Computed values

When MgHfF6 in R-3 is calculated with r2SCAN+rVV10, the net magnetic moment μ is 0.0 μB per atom.
When Li2PdBr6 in P-31m, no. 162 is calculated with r2SCAN+rVV10, the net magnetic moment μ is 0.0 μB per atom.